Formula, Symmetry, Method, Result
MgGa2Sn, P4/mmm, DFT-r2SCAN, field gradient Vzz (Mg) -0.12 ×10²¹ V/m²; field gradient's asymmetry (Mg) 0.00; quadrupole coupling size (Mg) 0.562 MHz; highest NQR line (Mg) 0.169 MHz; field gradient Vzz (Ga) 2.43 ×10²¹ V/m²; field gradient's asymmetry (Ga) 0.47
orthorhombic Sc3RhGa2AlGe2, Amm2, DFT-r2SCAN, field gradient Vzz (Al) -3.04 ×10²¹ V/m²; field gradient's asymmetry (Al) 0.36; quadrupole coupling size (Al) 10.8 MHz; highest NQR line (Al) 3.16 MHz; field gradient Vzz (Ge) -7.49 ×10²¹ V/m²; field gradient's asymmetry (Ge) 0.45
cubic Cr2V2OF6, Fd-3m, r²SCAN+U, field gradient Vzz (F) -2.37 ×10²¹ V/m²; field gradient's asymmetry (F) 0.57
BaGe2As2, P42mc, r²SCAN+rVV10, field gradient Vzz (As) -21.0 ×10²¹ V/m²; field gradient's asymmetry (As) 0.49; quadrupole coupling size (As) 158 MHz; highest NQR line (As) 81.9 MHz